Computed values

formula; case; functional; r2SCAN rms vibrational amplitude of Cu per Cartesian direction at 298 K [angstrom]
3R-CuRhO2; element: Cu; r2SCAN, harmonic; 0.107